formula	space group	functional	DOS at E_F [per eV per atom]
Ca₄PdZn	P4/mmm	r²SCAN	0.59
Sc3ZrC2Se2	P3m1	r²SCAN	0.31
TiNi₁₄Sn	P4/mmm	r²SCAN	1.12
Ti₂Mo	C2/m	r²SCAN	1.00
MnPdAl₂	P4/mmm	r²SCAN	0.41
La₂Ni₃AlGe₄	P4̄m2	r²SCAN	0.42
SrPdPtGe₂	I4̄m2	r²SCAN	0.52
BaPdAu	P6̄m2	r²SCAN	0.34
Ba₄LaIn₅	P4/mmm	r²SCAN	0.57
ZrFe₃Zn₉	C2/m	r²SCAN	0.39
BaSrPd₂Al₄	Amm2	r²SCAN	0.42
PdZrTe₂	P2₁/c	r²SCAN+rVV10	0.12
MgPt₄CuGa₂	R3̄m	r²SCAN	0.42
MgHfRhZn	F4̄3m	r²SCAN	0.54
La₄Pt₃	R3̄c	r²SCAN	0.82
CaIrAuGa2	P4/nmm	r²SCAN	0.44
La₆RuPt₃	P2₁/c	r²SCAN	0.61
Sr₃Pt₇Zn₂	R3̄m	r²SCAN	0.46
La₃RhAg₂	Cmmm	r²SCAN	0.86
Sc5Pd4Pt	P4/mmm	r²SCAN	0.58
Li₃Cr₂PaSe₆	C2/m	r²SCAN	0.27
CrTi₃Te₆	R3̄	r²SCAN	0.57
HfZn3	P63/mmc	r²SCAN	0.45
Nb₄InB₂P	P6̄m2	r²SCAN	0.23
Zr₈C₂N	C2/m	r²SCAN	0.62
SrCa₂MgRh	P4/mmm	r²SCAN	0.63
Nb₄MoSn₂Si	I4/mcm	r²SCAN	0.65
LaRhAl4	Cmcm	r²SCAN	0.33
CuNiI₄	C2	r²SCAN+U+rVV10	0.75
Sc₄InSnN₂	P6̄m2	r²SCAN	0.45
MnGa	C2/m	r²SCAN	0.37
Y₆Ge₂SbTe₃	C2/m	r²SCAN+rVV10	0.20